Y,F-codoped polar orthorhombic Hf0.5Zr0.5O2 (Pca2₁) with Y on 6.25% of cation sites and F on 3.12% of anion sites, cell and ions relaxed to zero stress, single Hf15Zr15Y2O62F2 SQS cell
functional: hybrid DFT (HSE06)
remark: not checked against measurements
Hill bulk modulus: 208 GPa
Hill shear modulus: 109 GPa

tetragonal P42/nmc Hf0.5Zr0.5O2 with Y and Nb substituting 12.5% and 12.5% of the cations, respectively, cell and ions relaxed to zero stress, single Hf12Zr12Y4Nb4O64 SQS cell
functional: r2SCAN+rVV10
remark: not checked against measurements
Hill bulk modulus: 198 GPa
Hill shear modulus: 62 GPa

Fe-substituted m-phase Hf0.5Zr0.5O2 (P21/c) with a Fe cation fraction of 12.5% and a compensating O-vacancy fraction of 3.12%, cell and ions relaxed to zero stress, single Hf14Zr14Fe4O62 SQS cell
functional: r2SCAN+rVV10
remark: not checked against measurements
Hill bulk modulus: 199 GPa
Hill shear modulus: 87 GPa

Ga,F-codoped polar orthorhombic ZrO2 (Pca2₁) with Ga on 12.5% of cation sites and F on 6.25% of anion sites, cell and ions relaxed to zero stress, single Zr28Ga4O60F4 SQS cell
functional: hybrid DFT (HSE06)
remark: not checked against measurements; uncertain, as one strain is very soft
Hill bulk modulus: 139 GPa
Hill shear modulus: 55 GPa

Tb-doped polar orthorhombic Hf0.5Zr0.5O2 (Pca2₁) with Tb on 12.5% of cation sites and charge-compensating vacancies on 3.12% of O sites, cell and ions relaxed to zero stress, single Hf14Zr14Tb4O62 SQS cell
functional: DFT-PBEsol
remark: not checked against measurements
Hill bulk modulus: 201 GPa
Hill shear modulus: 85 GPa

polar o-ZrO2 co-doped on the cation sublattice with La (12.5%) and Nb (12.5%), cell and ions relaxed to zero stress, single Zr24La4Nb4O64 SQS cell
functional: DFT (LDA)
remark: not checked against measurements; uncertain, as one strain is very soft
Hill bulk modulus: 182 GPa
Hill shear modulus: 81 GPa

P42/nmc tetragonal HfO2, Lu on 18.8% of cation sites, compensating O vacancies on 4.69% of O sites, cell and ions relaxed to zero stress, single Hf26Lu6O61 SQS cell
functional: r2SCAN+rVV10
remark: not checked against measurements; the tetragonal cell is distorted, and is tetragonal only on average; nearer to cubic than to tetragonal
Hill bulk modulus: 216 GPa
Hill shear modulus: 84 GPa

Sr-doped polar orthorhombic HfO2 (Pca2₁) with Sr on 3.12% of cation sites and charge-compensating vacancies on 1.56% of O sites, cell and ions relaxed to zero stress, single Hf31SrO63 SQS cell
functional: hybrid DFT (HSE06)
remark: not checked against measurements
Hill bulk modulus: 209 GPa
Hill shear modulus: 110 GPa